Calculated properties

YAG (Y3Al5O12) (space group Ia-3d), In on Y's site | DD-RSH-CAM (remark: a charge may not be stable) | PL FWHM (300 K, electron capture, initial charge +1) 0.85 eV
loss of OH from Be(OH)₂ to give Be(OH) in the gas phase | r2SCAN-D4//ωB97X-D3(BJ) (remark: not checked against measurements) | bond dissociation energy (BDE) at 0 K 5.65 eV
zinc blende GaN with Zn on 6.25% of the cation sites and Mo on 2.08% of the cation sites, stress-free, one quasi-random Ga44Zn3MoN48 cell | DFT-PBEsol (remark: not checked against measurements) | cell parameter a 4.509 Å
change from six-coordinate octahedral [HfF₂(OH)₃(H₂O)]⁻ to five-coordinate trigonal bipyramidal [HfF₂(OH)₃]⁻ in water (both spin singlets), mass-balanced with liquid-phase water | LC-ωPBE-D3(BJ)/SMD//B3LYP-D4 with no outer waters (remark: not checked against measurements) | standard Gibbs free energy change at 25 °C 5.8 kJ/mol
amorphous InGaZnO4, O atom (bonded to 1 In, 1 Ga and 2 Zn; 2.80 Å from the defect) at an O vacancy holding two H (charge +2; as one H on metal and a hydroxyl; the missing O was bonded to 3 In and 1 Zn; nearest metals In at 2.0 Å, In at 2.3 Å, In at 2.4 Å, Zn at 2.4 Å and Zn at 3.0 Å) | DFT (r2SCAN) (remark: such values missed their lab check; a learned potential made the glass) | ¹⁷O quadrupolar coupling constant C_Q 3.24 MHz | η (EFG) 0.62
bare NiAl(110) surface, C atom (bonded to H and 2 C, and to Ni of the surface; one of 4 alike) of intact adsorbed CpH, adsorbed at a surface density of 1.08 × 10¹⁴ per cm² | PBEsol ΔSCF on r2SCAN+rVV10 geometries (remark: not checked against measurements) | core-level C 1s binding-energy shift (relative to C bonded to H and 2 C in gaseous CpH, 1.35 and 1.49 Å from its heavy neighbours, after adding the adsorbate-free surface's work function) -0.98 eV
the gas-phase ion-pair formation e⁻ + TiF(OH)3 → TiF(OH)2⁺ + OH⁻ + e⁻ | ωB97M-V//ωB97X-D3(BJ) (remark: not checked against measurements) | thermodynamic threshold (T = 0 K) 10.72 eV
electron-impact ion-pair formation from gas-phase NbOCl₂ giving NbOCl⁺ and Cl⁻ | B2GP-PLYP-D3(BJ)//ωB97X-D3(BJ) (remark: not checked against measurements) | thermodynamic threshold (T = 0 K) 9.18 eV
gas-phase dissociative electron attachment e⁻ + iPr-amd → (CH3)2CHNCNCH(CH3)2 + CH3⁻, parent molecule: the neutral radical of the N,N'-diisopropylacetamidinato ligand | r2SCAN-D4//ωB97X-D3(BJ) (remark: not checked against measurements) | thermodynamic threshold (T = 0 K) 1.09 eV
SiO₂-on-silicon system with (111) substrate orientation, interstitial H (charge +1; 0.7 Å into the Si from the interface; nearest its centre are H at 0.0 Å, Si at 1.6 Å and Si at 1.6 Å) in a stack | PBEsol on HSE06 geometries (remark: atoms' shifts narrowly missed their lab check; one small model of the interface) | defect-induced initial-state Si 2p binding-energy shift averaged over 2 atoms 4.0 Å from the defect center 0.41 eV
RP-phase Sr₄Ti₃O₁₀, (001) film clamped to the lattice of SrMoO3, space group Aea2, the ideal Ruddlesden-Popper cell's axes a ≤ b, single domain at 0 K and fixed strain | DFT (LDA) (remark: the same calculation in r2SCAN+rVV10 missed its lab check; the cell is polar, so this may be a frozen ferroelectric's response) | average total (electronic + ionic) dielectric constant 93.4 | out-of-plane static dielectric constant 29.1 | static κ along the a axis 126 | b-axis static dielectric constant 126 | static dielectric constant along c 29.1
amorphous indium gallium zinc oxide with an atomic ratio of In:Ga:Zn = 1:2:1, O atom (bonded to 1 In and 3 Zn at 1.94 to 2.15 Å), defect-free, melt-quenched sample 3 | r2SCAN with semicore states (remark: such values missed their lab check; a learned potential made the glass) | ¹⁷O quadrupolar coupling constant C_Q -1.57 MHz
CaCdGe (space group P-62m), r2SCAN structure | DFT-PBEsol | ρ₀λ product along a (constant mean free path approximation) 118 ×10⁻¹⁶ Ω m² | ρ₀λ product along c (constant mean free path approximation) 88.5 ×10⁻¹⁶ Ω m² | ρ0λ from the directionally averaged conductivity in the constant-mean-free-path approximation 106 ×10⁻¹⁶ Ω m²
gaseous TiCp2Cl2, name: dichlorobis(cyclopentadienyl)titanium | ωB97X-D3(BJ) | q_Hirshfeld(Ti) 0.31 e | Hirshfeld fragment charge of each Cp 0.09 e | charge on each chlorine atom by Hirshfeld partitioning -0.25 e
aqueous cleavage of the Si-O bond of Si(CH3)3-OSi(OH)3 (a cluster model of a silylated oxide or low-k film) by F⁻ with NH4⁺, explicit solvation by 3 extra waters, 1 molar etchant in preassociated form, associative channel | r2SCAN-D4/SMD//B3LYP-D4 (remark: this method missed its lab check) | maximum Gibbs energy rise from the reactants or any minimum to a later transition state at 25 °C 85.9 kJ/mol | log10 of the pseudo-first-order Eyring rate constant per bond in s⁻¹ at 25 °C and 1 mol/L preassociated etchant -2.3
α-cristobalite SiO₂(101) with 4.9 single Si-OH groups per nm², reaction O-H* + Hf(OEt)4 → O-Hf(OEt)3* + EtOH (first ligand exchange), 1.63 nm² simulation cell | RPBE//r2SCAN+rVV10 (remark: not checked against measurements) | adsorption energy before reaction, E(adsorbed) − E(separated) 0.57 eV | energy change on going from the separated reactants to the separated products -0.12 eV | reaction energy ΔE, separated reactants → separated products, at the most favorable site found -0.04 eV | reaction energy from separated reactants to adsorbed products, before desorption 0.05 eV | energy needed to release the adsorbed product into the gas phase -0.17 eV
dissociative electron attachment to gas-phase ReBr₅ yielding Br⁻ and ReBr₄ | ωB97M-V//ωB97X-D3(BJ) (remark: not checked against measurements) | thermodynamic threshold (T = 0 K) -1.41 eV
electron-impact ion-pair formation from gas-phase POF giving PO⁺ and F⁻ | CCSD(T)//ωB97X-D3(BJ) (remark: not checked against measurements) | thermodynamic threshold (T = 0 K) 10.60 eV
PF2 adsorbed on Al-terminated RuAl(100) | rev-vdW-DF2 (remark: some starts fell apart, so it may be short-lived) | net charge of the adsorbed species by Bader analysis -1.03 e | ΔΦ upon adsorption (1 adsorbate per 1.07 nm²) 0.82 eV | wavenumber of the stiffest harmonic adsorbate mode 711 cm^-1
Al(Hf) substitutional point defect at the 180° domain wall with (110) wall plane in FE orthorhombic Pca2_1 Hf₀.₅Zr₀.₅O₂, with the tetragonal pattern reversed and the polar layers in register, cations ordered in planes that alternate along c, charge -1, defect at (0.5, 0.5, 0) of the non-polar parent's cell, one defect per 74 Å² of wall | r2SCAN+rVV10 | min. Al bond length (most stable DW site) 1.88 Å | Bader charge on Al at the lowest-energy domain-wall site 2.59 e | distance from Al to its nearest bonded neighbor in the preferred domain 1.90 Å | QTAIM (Bader) net charge of Al in its favored domain 2.59 e
otherwise H-terminated 4H-SiC(112̄0), band of the antisymmetric deformation of SiH3 bonded to C (the lower in wavenumber of 2 such; one mode per cell) at the reacting site after the step SiH4(g) → SiH3* + H* (at two bonded surface atoms (bare Si and bare C)), slab model with a cell area of 1.1 nm² | r2SCAN+rVV10 (remark: the product may have lower forms) | harmonic frequency 950 cm^-1 | harmonic frequency ω of the deuterated analog (D for H) 682 cm^-1
gas-phase dipolar dissociation e⁻ + InH → In⁺ + H⁻ + e⁻ | ωB97M-V//ωB97X-D3(BJ) (remark: not checked against measurements) | thermodynamic threshold (T = 0 K) 7.48 eV
gas-phase dissociative ionization e⁻ + AlH2(NEtMe) → AlH2 + NEtMe⁺ (rearranged) + 2 e⁻ | CCSD(T)//ωB97X-D3(BJ) (remark: not checked against measurements) | thermodynamic threshold (T = 0 K) 9.32 eV
isolated ZnO(101̄0) slab of 6 cation planes built from the P6_3mc wurtzite phase, 2×1 slab, +1 O (as peroxide) per surface per 34 Å² cell | r2SCAN+rVV10 (remark: not checked against measurements; rough) | triplet–singlet energy difference (positive when the singlet is lower) 2.2 eV
La-doped m-Hf₀.₇₅Zr₀.₂₅O₂ (P21/c), 6.25 cat% La, with 1.56% compensating O vacancies, fully relaxed, single Hf₂₃Zr₇La₂O₆₃ SQS | DFT-PBEsol | direction-averaged clamped-strain static permittivity 19.6 | smallest principal static relative permittivity, strain-clamped 16.3 | intermediate principal value of the clamped static dielectric tensor 20.5 | highest principal component of the static clamped-strain permittivity 22.0
amorphous indium gallium zinc oxide with an atomic ratio of In:Ga:Zn = 1:1:2, O atom (bonded to 1 In and 2 Zn; 2.15 Å from the defect) at an O vacancy (charge +2; the missing O was bonded to 2 In and 2 Zn; nearest metals In at 2.0 Å, Zn at 2.4 Å, In at 2.5 Å, Zn at 3.2 Å and Zn at 3.3 Å) | HSE06 on r2SCAN geometries (remark: such values missed their lab check; a learned potential made the glass; includes a lasting rearrangement of the glass) | ¹⁷O quadrupolar coupling constant C_Q -3.68 MHz
pristine monoclinic HfO₂(1̄11), surface Hf atom (bonded to 6 O, and to Cl of the adsorbate; 1.3 Å below the adsorbate-free surface's top heavy atom; one of 2 alike) beside reacted Cl2 (split into Cl (on O) and Cl (on Hf)), adsorbed at a surface density of 0.76 × 10¹⁴ per cm² | HSE06 ΔSCF on r2SCAN+rVV10 geometries (remark: its lab check passed, but had no case like this; its calibration, in a metal, may not carry over; other products may be lower; less sure for a transition metal in a compound) | binding energy Eb of the hafnium 4f7/2 level with respect to the vacuum level of the surface without adsorbates (calibrated to one measured line) 21.69 eV
the reaction 1/2 [Al(N(CH3)2)3]2(g) + 1/3 [CuI]3(g) → Cu(s) + Al(N(CH3)2)2I(g) + CH3NCH2(g) + 1/2 H2(g) | rev-vdW-DF2 (remark: this method missed its lab check, putting depositions too far uphill) | reaction energy without zero-point or thermal corrections 1.49 eV | ΔG_rxn (200 °C, each gas at 1 bar) -0.04 eV | ΔG_rxn (300 °C, each gas at 1 bar) -0.31 eV | ΔG_rxn (400 °C, each gas at 1 bar) -0.59 eV
wurtzite AlN, germanium incorporated on the aluminum sublattice (Ge(Al)), charge 0, spin 1/2, about Cs symmetry, nucleus: Al with 4 N at 1.89 to 1.90 Å, 5.22 Å from the atom with the most spin, mean of 2 alike | r2SCAN on HSE06 geometries (remark: this charge is never the stable one; the isotropic part lacks core polarization) | isotropic ²⁷Al HFCC 11.0 MHz | ²⁷Al anisotropic hyperfine constant b (A∥ = a + 2b) 0.40 MHz
adlayer of Cp on N-terminated ε-TaN(10-11), periodic surface cell of 1.96 square nanometres | r2SCAN+rVV10//rev-vdW-DF2 (remark: not checked against measurements) | mean energy of formation per adsorbate from CH₄(g) and H₂(g) at 0.5 per nm² 4.11 eV | mean energy of formation per adsorbate from CH₄(g) and H₂(g) at 1.0 per nm² 4.17 eV | mean energy of formation per adsorbate from CH₄(g) and H₂(g) at 1.5 per nm² 4.19 eV | mean energy of formation per adsorbate from CH₄(g) and H₂(g) at 2.0 per nm² 4.27 eV | mean energy of formation per adsorbate from CH₄(g) and H₂(g) at 2.6 per nm² 4.42 eV | mean energy of formation per adsorbate from CH₄(g) and H₂(g) at 3.1 per nm² 4.49 eV
parallel bilayer GaSe sliding from the AbbA BccB to the AbbA CaaC configuration, site order: bottom to top, uppercase = anion | r2SCAN+rVV10 (remark: not checked against measurements) | shear domain wall energy (Frenkel-Kontorova model) 0.683 eV/nm | energy per unit length of a tensile strain soliton (FK model) 1.110 eV/nm | width of a tensile stacking boundary according to the Frenkel-Kontorova model 7.39 nm
bare TiN(100) surface, reaction SiH2I2 → SiH2I* + I* at a full inhibitor layer of butanethiol (bound by BuSH → C4H9S* + ½ H2; 5.6 per nm²), less one molecule per cell,, A = 1.78 nm², P = 10 Pa | transition-state theory on optB88-vdW//r2SCAN+rVV10 (remark: not checked against measurements; from a constrained structure, not a true saddle; the product can fall back, so it assumes a further step that takes 1 s; the reference layer relaxed to a lower form; the top may be a constrained point on the way into the layer; with estimated vibrations) | log10(r_net / s⁻¹) per site at 250 °C, competing reactions neglected -8.0 | log10(r_net / s⁻¹) per site at 400 °C, competing reactions neglected -9.1 | log10(r_net / s⁻¹) per site at 550 °C, competing reactions neglected -9.8